Pb2WO5 (C2/m) by r2SCAN → mean distance from the W site to its 4 nearest neighbours 1.792 Å
C2SiW (Cm) by PBEsol → mean distance from the W site to its 4 nearest neighbours 2.058 Å